Simulation summary

* NaBaIn₂GaP₄ (P4̄2m): PET-MAD-S 1.6 (machine-learned potential) enthalpy of formation -0.3 eV atom⁻¹
* Sc₂In (P6₃/mmc): PBEsol enthalpy of formation -0.4 eV atom⁻¹